DD-RSH-CAM run on cubic TiSrO3, point defect Al(Ti) (remark: this charge state isn't settled) finished: closest aluminum–oxygen distance, charge state +1 = 1.79 Å, off-center displacement of Al (charge state +1) = 0.28 Å, closest aluminum–oxygen distance, charge state -1 = 1.94 Å, off-center displacement of Al (charge state -1) = 0.00 Å